DFT results

Q: What does PBE+D3(BJ) give for a sheet of Td-WSe2 (Pmn21) (2 layers)?
A: The ⟨dNN⟩ is 2.548 Å, the separation of the outermost nuclei along the surface normal is 10.10 Å and the average interlayer spacing is 6.322 Å.

Q: What does PBEsol give for a (110)-oriented slab of PtNi₂ (parent-cubic {100} orientation, thickness of about 8 Å, with replacement of the outermost platinum by gold)?
A: The ⟨dNN⟩ is 2.421 Å, the separation of the outermost nuclei along the surface normal is 5.930 Å and the distance from a substituent to the closest unsubstituted atom of the slab is 2.646 Å.

Task: estimate the PBEsol result for the (001) facet of MgAg₂ (#63) (7.1 Å thin film).
Answer: ⟨dNN⟩ 2.826 Å, film thickness t from the outermost nuclear positions 5.092 Å and shortest interatomic distance d_min 2.814 Å

Task: estimate the LDA result for the (101̄0) facet of W₂Mo (#164) (3.8 Å thin film).
Answer: ⟨dNN⟩ 2.460 Å, film thickness t from the outermost nuclear positions 2.229 Å and shortest interatomic distance d_min 2.358 Å

Task: estimate the PBEsol result for the (101) facet of L10 FePt (#123) (8.7 Å thin film).
Answer: ⟨dNN⟩ 2.606 Å, film thickness t from the outermost nuclear positions 6.487 Å and shortest interatomic distance d_min 2.604 Å

Task: estimate the PBEsol result for the (001) surface of C11b NbSi2 (I4/mmm) (4.1 Å film).
Answer: ⟨dNN⟩ 2.486 Å, film thickness t from the outermost nuclear positions 2.428 Å and shortest interatomic distance d_min 2.428 Å

Task: estimate the PBEsol result for the (010) facet of IrCo₂Al (#71) (8.2 Å thin film).
Answer: ⟨dNN⟩ 2.455 Å, film thickness t from the outermost nuclear positions 6.949 Å and shortest interatomic distance d_min 2.396 Å

Task: estimate the PBE result for the (100) facet of Ti₂Mo₂CN (#44) (4.2 Å thin film).
Answer: ⟨dNN⟩ 2.042 Å, film thickness t from the outermost nuclear positions 2.883 Å and shortest interatomic distance d_min 1.986 Å

Q: What does PBEsol give for the (111) facet of Cu (8.2 Å thin film)?
A: The ⟨dNN⟩ is 2.501 Å, the film thickness t from the outermost nuclear positions is 6.109 Å and the shortest interatomic distance d_min is 2.501 Å.

Q: What does PBEsol give for the (112̄0) facet of VCoNiSi₃ (#160) (5.7 Å thin film)?
A: The ⟨dNN⟩ is 2.271 Å, the film thickness t from the outermost nuclear positions is 3.880 Å and the shortest interatomic distance d_min is 2.233 Å.

Task: estimate the PBEsol result for an isolated sheet of W₄Te₅Se₃.
Answer: ⟨dNN⟩ 2.604 Å, separation of the outermost nuclei along the surface normal 3.764 Å, unit cell dimension a 6.817 Å, cell length b 11.78 Å, mean nearest-neighbour (NN) distance of tellurium for a coordination number of 3 2.712 Å and mean nearest-neighbour (NN) distance of selenium for a coordination number of 3 2.531 Å

Q: What does r²SCAN+D3(BJ) give for an isolated sheet of InGa₃Se₄ (#8) (layer number N = 1)?
A: The ⟨dNN⟩ is 2.475 Å, the separation of the outermost nuclei along the surface normal is 5.045 Å, the unit cell dimension a is 3.812 Å and the cell length b is 6.617 Å.

Task: estimate the PBE+D3(BJ) result for an isolated sheet of SO₆I₂ (#15) (2-layer-thick film).
Answer: ⟨dNN⟩ 1.720 Å, separation of the outermost nuclei along the surface normal 6.053 Å and average interlayer spacing 4.213 Å

Task: estimate the PBE result for the (101̄0) facet of PdNi₂ (#164) (9.1 Å thin film).
Answer: ⟨dNN⟩ 2.457 Å, film thickness t from the outermost nuclear positions 7.618 Å and shortest interatomic distance d_min 2.383 Å

Q: What does PBE give for the (100) facet of PdNiGeSi (#31) (5.0 Å thin film)?
A: The ⟨dNN⟩ is 2.341 Å, the film thickness t from the outermost nuclear positions is 3.371 Å and the shortest interatomic distance d_min is 2.260 Å.

Task: estimate the PBE+D3(BJ) result for an isolated sheet of PbO (#31) (2-layer-thick film).
Answer: ⟨dNN⟩ 2.245 Å, separation of the outermost nuclei along the surface normal 8.766 Å and average interlayer spacing 5.999 Å